amorphous InGaZnO4 with a low mass density of 4.75 g cm⁻³, O atom (bonded to 2 Ga and 1 Zn at 1.88 to 1.97 Å), defect-free, quenched sample 4 | r²SCAN with semicore states (remark: such values missed their lab check; a learned potential made the glass) | ¹⁷O C_Q: 4.21 MHz